Computed values

compound & symmetry & theory & remark & bulk over shear modulus & longitudinal sound speed [km/s] & transverse sound speed [km/s] & mean sound speed [km/s] & Debye temperature [K] & minimum lattice thermal conductivity [W/(m K)] \\
\hline
Ti3CrAl2 & Cmmm & r2SCAN meta-GGA & metallic, and in good metals electrons carry most of the heat & 2.07 & 7.10 & 3.84 & 4.29 & 515 & 1.3 \\